{"formula": "Na4PdPtH4", "sg": "Cmmm", "xc": "DFT-PBEsol", "formation energy [eV per atom]": -0.27}
{"formula": "Cl6 In1 Sc1 Tl2", "sg": "R3, No. 146", "xc": "DD-PBE0", "theoretical band gap [eV]": 4.45}